DFT results

Calculations on H2O adsorbed on a full inhibitor layer of hexafluoroacetylacetone (enol) (bound by Hhfac → C5HO2F6* + ½ H2; 2.0 per nm²) on bare (110) face of tungsten (slab cell with a surface area of 1.48 nm²) with r2SCAN+rVV10 yield a shortest distance from the molecule's O to the surface's W of 2.24 Å, a shortest distance from the molecule's H to the surface's F of 1.98 Å, a shortest distance from the molecule's H to the surface's O of 2.00 Å and a net Bader charge of the adsorbed molecule of 0.06 e.